DFT results

- monoclinic IrF4 [P2_1/c, No. 14]: r2SCAN+rVV10 theoretical monolayer band gap with spin-orbit coupling 0.61 eV